HfWN2 (Pnma) was studied in DFT-r2SCAN, where its ρ_calc equals 14.89 g/cc, its energy relative to competing phases equals 147 meV per atom, its energy of cohesion equals 7.13 eV/atom and its Fermi-level density of states equals 0.26 per eV per atom.
Bi4GeTe6S (P-3m1) was studied in r2SCAN+rVV10 (remark: without spin-orbit coupling), where its computed VBM–CBM gap equals 0.6 eV.
La2MoO5 (P4/m) was studied in DD-r2SCANH with spin-orbit coupling, where its minimum direct energy gap less the fundamental gap with the dielectric-dependent hybrid DD-r²SCANH equals 0.15 eV.
La(CN2)F (Cmcm) was studied in DFT-HSE06, where its computed VBM–CBM gap equals 4.0 eV.
Within DFT-r2SCAN, CdIn2SnP4 (I-42m) is found to have a computed minimum direct band gap of 0.89 eV.
Within DFT-r2SCAN, the (2 -1 0) facet of MnHf15O32 (P1) (remark: may be polar) is found to have a specific surface energy of 1.5 J m⁻².
Within DFT-r2SCAN, the (0 0 1) facet of Pd4Ag3 (Immm) is found to have a specific surface energy of 1.4 J m⁻².
Within r2SCAN+U, the (0 1 0) facet of ZnCo3Fe8O16 (Cm) (on: cation) is found to have a cation-site NH3 adsorption energy of -1.70 eV.